Simulation summary

DFT-PBEsol predicts that a neutral Sc-on-Zn antisite defect (site 1 of 3) in Sc4IrZn3 (P4/mmm, No. 123) (32 atoms per supercell, pure elements as reference) has a formation energy of 1.95 eV.
DFT-PBEsol gives a neutral Ni monovacancy (next to 10 Ni and 2 Ru) in RuNi8 (I4/mmm, No. 139) (in the nickel-rich limit, using a cell of 27 atoms) a formation energy of 1.75 eV.
PET-OMAD-S (machine-learned potential) predicts that a neutral Ir monovacancy in CaIr2Zn4 (I4/mmm, No. 139) (28 atoms per supercell, pure elements as reference) has a formation energy of 1.53 eV.
DFT-PBEsol gives a neutral Sb monovacancy (next to 4 Al) in InAlSb2 (P-4m2, No. 115) (32 atoms per supercell, pure elements as reference) a formation energy of 3.32 eV.
DFT-HSE06 predicts that the neutral Ba self-interstitial in BaTl2Cr2O8 (R-3m, No. 166) (26 atoms per supercell, pure elements as reference) (remark: doubtful: it includes the strain energy of another functional's geometry) has a formation energy of -0.88 eV.
DFT-PBEsol predicts that a neutral S-on-W antisite in a sheet of WMoS3Se (36-atom cell, from the pure elements) has a formation energy of 5.66 eV.
DFT-HSE06 gives a neutral C monovacancy (next to 4 Si) in Ge5Si9C2 (Pm, No. 6) (32 atoms per supercell, pure elements as reference) (remark: doubtful: it includes the strain energy of another functional's geometry) a formation energy of 1.36 eV.
DFT-PBEsol predicts that a neutral Nb-on-Pd antisite defect in NbPdGe (P-62m, No. 189) (27 atoms per supercell, pure elements as reference) has a formation energy of 0.07 eV.